We ran HSE06 on r2SCAN geometries on Pt on Si's site at the Frank partial of interstitial type in Si (Fd-3m) (Burgers vector 1/3⟨111⟩, line along ⟨110⟩, fault plane (111), core structure: 5/7 ring, with every atom fourfold, one defect per 15.4 Å of line) (remark: the same calculation in r2SCAN missed its lab check) and found that its segregation energy to the dislocation with E<sub>F</sub> at VBM + 0.19 eV, sign chosen so that positive means attraction is 1.33 eV and its segregation energy to the dislocation with E<sub>F</sub> at VBM + 0.8 eV, sign chosen so that positive means attraction is 1.67 eV.